Calculated properties

monoclinic Be₂(BH₄)F₃ in P2₁, no. 4
functional: r²SCAN+rVV10
E_form: -1.63 eV/atom